First-principles data

crystal	space group	system	theory	result
tetragonal Fe₅SiB₂(001) slab	No. 140	-	r2SCAN meta-GGA	adsorption energy of O by r2SCAN -0.568 eV
monoclinic La₂Ir₂Be(111̄) slab	No. 15	-	r2SCAN meta-GGA	adsorption energy of O by r2SCAN -2.57 eV; adsorption energy of C by r2SCAN 2.07 eV; adsorption energy of C less that of O by r2SCAN 4.633 eV
orthorhombic KBaNi₄P₄(010) slab	No. 65	-	r2SCAN meta-GGA	adsorption energy of O by r2SCAN -1.30 eV; adsorption energy of C by r2SCAN 3.05 eV; adsorption energy of C less that of O by r2SCAN 4.35 eV
CsCl-type CoGa(110) slab	-	-	r2SCAN meta-GGA	adsorption energy of O by r2SCAN 0.06 eV; adsorption energy of C by r2SCAN 2.68 eV; adsorption energy of C less that of O by r2SCAN 2.627 eV
monoclinic Mo₂CuP(110) slab	No. 12	-	r2SCAN meta-GGA	adsorption energy of O by r2SCAN -1.65 eV; adsorption energy of N by r2SCAN -1.61 eV; adsorption energy of N less that of O by r2SCAN 0.042 eV
monoclinic TaCo₂B₂(112) slab	No. 12	slab: large	r2SCAN meta-GGA	adsorption energy of O by r2SCAN -2.374 eV
Fe2CoAl	Immm	(112) surface	r2SCAN meta-GGA	adsorption energy of O by r2SCAN -0.988 eV
tetragonal Cu₃BeSe₄(102) slab	No. 121	slab: large	r2SCAN meta-GGA	adsorption energy of O by r2SCAN 0.86 eV
trigonal Sc₉Al₃O₂(0001) slab	No. 164	-	r2SCAN meta-GGA	adsorption energy of O by r2SCAN -4.32 eV
trigonal BiPt₂Te₃(0001) slab	No. 164	slab: large	r2SCAN meta-GGA	adsorption energy of O by r2SCAN 1.603 eV; adsorption energy of OOH by r2SCAN 3.84 eV; adsorption energy of O less that of OOH by r2SCAN -2.24 eV
FeIr3	I4/mmm	(112) surface	r2SCAN meta-GGA	adsorption energy of O by r2SCAN 0.27 eV; adsorption energy of N by r2SCAN -0.74 eV; adsorption energy of N less that of O by r2SCAN -1.018 eV
tetragonal HfPd₇P₂(001) slab	No. 139	-	r2SCAN meta-GGA	adsorption energy of O by r2SCAN 0.044 eV; adsorption energy of OOH by r2SCAN 3.41 eV; adsorption energy of O less that of OOH by r2SCAN -3.36 eV